Cd3Zn3SeTe5 (P3m1), +1% uniaxial strain along [0001]
functional: r2SCANh
calculated smallest direct gap: 1.234 eV